rock-salt NbC [Fm-3m], (001) face, 6.7 Å thin film by PET-MAD-S 1.6 (machine-learned potential) -> surface energy σ 1.5 J m⁻²; vs experimental value: NbC (Fm-3m): mean surface energy 2.35 J/m²